Computed values

At the r²SCAN level, a crystalline NbN/Al₂O₃ stack, interfacial oxygen 7 nm⁻² (remark: a learned potential made the glass; this method failed its lab check) shows an effective work function of 5.949 eV.

At the r²SCAN level, a crystalline NbZrN₂/ZrO₂ stack (remark: a learned potential made the glass) shows a work function of the parted electrode of 2.585 eV and a unrelaxed work of separation of 2.544 J/m².